Q: What does r2SCAN meta-GGA give for BaSbO(BO3) [Pnma]?
A: The hole effective mass along the b axis is 0.82 m_0, the effective mass of holes in the a direction is 12 m_0 and the m*h,∥c is 24 m_0.

Task: estimate the r2SCAN meta-GGA result for tetragonal Sr2PdCu3Ge4 [No. 115].
Answer: volume 18.8 Å^3/atom

Q: What does r2SCAN meta-GGA give for hexagonal Hf3ZnC2 [No. 194]?
A: The reflectance dip wavelength is 520 nm and the reflectance at the dip minimum is 32 %.

Task: estimate the HSE06 hybrid DFT result for hexagonal Po2Se [No. 186].
Answer: calculated direct band gap 0.99 eV and calculated band-gap energy (incl. SOC) 0.00 eV

Q: What does r2SCAN meta-GGA give for ζ-Cu10Sn3 [No. 176]?
A: The second-order elastic constant C11 is 200 GPa, the second-order elastic constant C12 is 94.6 GPa, the second-order elastic constant C13 is 88.1 GPa, the second-order elastic constant C33 is 216 GPa and the second-order elastic constant C44 is 41.4 GPa.

Task: estimate the HSE06 hybrid DFT result for triclinic TiVO3 [No. 1].
Answer: calculated band gap Eg 1.12 eV

Q: What does r2SCAN meta-GGA give for Pt8Zn2Ga [C2/m]?
A: The unscreened Drude ħω_p is 3.52 eV, the minimum unscreened plasma energy over polarizations is 3.43 eV, the negative of the ratio of the real to the imaginary part of the permittivity at 633 nm is 0.30, the solar absorptance of an opaque sample is 34 %, the luminous transmittance of a 10 nm thick film is 18 % and the spectral width of the hyperbolic regime is 0.00 eV.

Q: What does r2SCAN meta-GGA give for monoclinic BaMg2F8 [No. 12]?
A: The conduction-band effective mass is 11.00 m_0.

Q: What does r2SCAN meta-GGA give for InRuO4 [P2/c]?
A: The dE_g/dP is 2.4 meV/GPa, the calculated hydrostatic deformation potential of the gap (dE_g/dlnV) is -0.45 eV, the calculated dE_g^dir/d ln V is -0.70 eV, the d(log moment)/d(log volume) is 0.21 and the bulk modulus (K) is 187 GPa.

Task: estimate the r2SCAN meta-GGA result for tetragonal Li2BeGeSe4 [No. 82].
Answer: second-order elastic constant C11 65.1 GPa, second-order elastic constant C12 23.6 GPa, second-order elastic constant C13 36.6 GPa, second-order elastic constant C33 56.5 GPa, second-order elastic constant C44 33.4 GPa and second-order elastic constant C66 22.2 GPa

Q: What does r2SCAN+U+rVV10 give for hexagonal rubidium nickel tribromide [No. 194]?
A: The Vzz at the Rb nucleus is 1.95 ×10²¹ V/m², the EFG asymmetry parameter η at the Rb site is 0.00, the Rb quadrupolar coupling constant CQ (absolute value) is 6.29 MHz, the highest Rb NQR frequency is 3.14 MHz, the Vzz at the Ni nucleus is 0.29 ×10²¹ V/m² and the EFG asymmetry parameter η at the Ni site is 0.06.

Q: What does r2SCAN meta-GGA give for triclinic K2Mg(SO4)2·2H2O [No. 2]?
A: The Vzz at the K nucleus is -1.60 ×10²¹ V/m², the EFG asymmetry parameter η at the K site is 0.11, the K quadrupolar coupling constant CQ (absolute value) is 2.34 MHz, the highest K NQR frequency is 1.17 MHz, the Vzz at the Mg nucleus is -1.31 ×10²¹ V/m² and the EFG asymmetry parameter η at the Mg site is 0.74.

Task: estimate the r2SCAN meta-GGA result for hexagonal YbCN3H3 [No. 176].
Answer: g(EF) 0.22 per eV per atom

Task: estimate the r2SCAN meta-GGA result for rhombohedral CoIr2Zn [No. 160].
Answer: second-order elastic constant C11 461 GPa, second-order elastic constant C12 147 GPa, second-order elastic constant C13 155 GPa, second-order elastic constant C33 449 GPa, second-order elastic constant C44 87.7 GPa and second-order elastic constant C14 -25.2 GPa

Task: estimate the r2SCAN+rVV10 result for orthorhombic RbAgTe [No. 51].
Answer: DOS effective mass md* of the conduction band 0.68 m_0, conduction band effective density of states Nc at 300 K 1.4e+19 cm^-3, energy offset of the second conduction band from the first 0.41 eV, hole effective mass mh* 0.77 m_0, density of states effective mass of holes 0.82 m_0 and Nv at 300 K 1.9e+19 cm^-3

Task: estimate the r2SCAN meta-GGA result for orthorhombic Y5ScIr6 [No. 65].
Answer: per-atom electron population of the occupied Y(4d) states 2.1, occupied Y 4d band center relative to the Fermi level -2.90 eV, per-atom electron population of the occupied Sc(3d) states 1.7, occupied Sc 3d band center relative to the Fermi level -2.63 eV, per-atom electron population of the occupied Ir(5d) states 8.1 and occupied Ir 5d band center relative to the Fermi level -2.59 eV

Task: estimate the r2SCAN meta-GGA result for monoclinic Nb2Pd3Pt4 [No. 12].
Answer: imaginary part of the interband dielectric function at 3 eV 38 and imaginary part of the interband dielectric function at 5 eV 7.7

Task: estimate the r2SCAN shifted to the HSE06 gap result for tetragonal CaHfV2O8 [No. 119].
Answer: real part of the refractive index at 589 nm with the electric field perpendicular to c 2.10 and RI at 589 nm (along c) 2.29

Task: estimate the r2SCAN+rVV10 result for tetragonal BaMgSb2 [No. 139].
Answer: modulus of elasticity in shear 28.4 GPa, tensile modulus 68.4 GPa, Poisson ratio 0.21, density 5.25 g/cm³, bulk modulus (K) 38.3 GPa and universal anisotropic index 0.13

Q: What does HSE06 hybrid DFT give for cubic Rh3S4 [No. 227]?
A: The calculated band gap Eg is 0.56 eV.

Task: estimate the r2SCAN meta-GGA result for hexagonal NpAuGa [No. 194].
Answer: per-atom electron population of the occupied Np(6d) states 2.3, occupied Np 6d band center relative to the Fermi level -3.03 eV, per-atom electron population of the occupied Np(5f) states 4.2, occupied Np 5f band center relative to the Fermi level -1.00 eV, per-atom electron population of the occupied Au(5d) states 9.4 and occupied Au 5d band center relative to the Fermi level -5.26 eV

Task: estimate the r2SCAN meta-GGA result for tetragonal Ac2Sc2Ge2C [No. 139].
Answer: real part of the dielectric function at 633 nm 2.7 and imaginary part of the dielectric function at 633 nm 14

Q: What does r2SCAN meta-GGA give for rhombohedral Y2Mg3Zn3 [No. 160]?
A: The imaginary part of the interband dielectric function at 0.5 eV is 24, the imaginary part of the interband dielectric function at 0.75 eV is 16, the imaginary part of the interband dielectric function at 1 eV is 24, the imaginary part of the interband dielectric function at 1.25 eV is 30, the imaginary part of the interband dielectric function at 1.5 eV is 21 and the imaginary part of the interband dielectric function at 2 eV is 15.

Task: estimate the r2SCAN meta-GGA result for orthorhombic TiWRe [No. 63].
Answer: formation energy from the elements -0.36 eV per atom

Q: What does HSE06 hybrid DFT give for Sr2CuO2F2 [I4/mmm]?
A: The largest sphere-integrated Cu moment magnitude is 0.65 Bohr magnetons.

Q: What does r2SCAN+rVV10 give for monoclinic RbSr2SbCl8 [No. 10]?
A: The calculated direct band gap is 3.25 eV and the calculated band-gap energy (incl. SOC) is 3.13 eV.

Task: estimate the r2SCAN+U result for tetragonal Sr2MnAsO6 [No. 87].
Answer: in-plane (ab) electron effective mass 1.4 m_0 and electron effective mass along [001] 0.45 m_0

Q: What does r2SCAN meta-GGA give for rhombohedral K3Be2F8 [No. 166]?
A: The magnetization is 0.064 T and the electron spin polarisation at εF is -100 %.

Task: estimate the r2SCAN meta-GGA result for orthorhombic Ca2Zn3In5 [No. 72].
Answer: orbital-resolved DOS at EF for Ca 3d (eV⁻¹ per Ca atom) 0.28, orbital-resolved DOS at EF for Zn 3d (eV⁻¹ per Zn atom) 0.008, orbital-resolved DOS at EF for In 5s (eV⁻¹ per In atom) 0.041 and orbital-resolved DOS at EF for In 5p (eV⁻¹ per In atom) 0.33

Q: What does HSE06 hybrid DFT give for hexagonal Mo15Se19 [No. 176]?
A: The calculated band gap Eg is 0.00 eV.

Q: What does r2SCAN+rVV10 shifted to the HSE06 gap give for Li2SnI6 [P-31m]?
A: The real part of the refractive index at 589 nm with the electric field perpendicular to c is 2.67 and the RI at 589 nm (along c) is 2.32.

Task: estimate the r2SCAN meta-GGA result for orthorhombic MnRh3 [No. 59].
Answer: shortest Mn–Rh distance 2.68 angstrom and smallest rhodium–rhodium separation d_min 2.68 angstrom